DFT results

* Cd3Hg2Se2Te3 (space group R3m): r2SCAN+D3(BJ) atomic volume 32.1 Å3/atom
* Ta<sub>2</sub>S<sub>5</sub> (space group Cmmm): DFT-PBEsol calculated band gap 0.00 eV